Calculated properties

compound; space group; case; theory; remark; result
SrPtCl6; R-3m; on the lattice of SrPtBr6; TASK; doubtful; m_e* 0.78 m_0
monoclinic AgCo4Ir3; #8; -; PET-OMat-S (machine-learned potential); -; "VRH shear modulus G 86.42 GPa; Hill-averaged Young's modulus 227.8 GPa; ν (Hill average) 0.318; v_L (polycrystal) 4.736 km/s; polycrystalline transverse sound velocity 2.447 km/s; θ_D^el 344.8 K"
HgBe4S2Te3; R3m; -; PET-OMAD-S (machine-learned potential); -; E_form -0.42 eV per atom
Co3Ni2; P4/mmm; -; PBEsol; -; cell volume per atom 10.4 Å³ per atom
cubic Co7W; #225; cell parameters taken from WCu7; PBEsol+DMFT; -; "largest persistent d-electron local moment in the paramagnet 1.290 μ_B; largest instantaneous d-shell magnetic moment 1.800 μ_B; effective mass enhancement 2.424"
monoclinic C6H4S4; #14; P = 3 GPa; rVV10; -; reciprocal of the direction-averaged inverse hole effective mass 1.616 m_0
triclinic ordered Hf0.125Ti0.875O2; #1; -; LAK; -; calculated band gap 2.97 eV
orthorhombic ordered In0.2Ga0.8Sb; #44; -; revM06; -; calculated lowest direct bandgap 1.715 eV